DFT results

DFT-LDA predicts that Rb3NbSeTe3 (R3m) (under biaxial strain of -1.2% in the (0001) plane) has a volume per atom of 36.7 Å³ per atom. r2SCAN meta-GGA gives In2Ga2AlSb5 (Imm2) an E_form of -0.23 eV/atom.